PdNi (space group C2/m) by PBEsol => density of states within about 0.2 eV of the Fermi energy 1.549 states/eV per atom, spin polarization P close to the Fermi level -74.43 %, largest local magnetic moment (spin contribution) 0.845 Bohr magnetons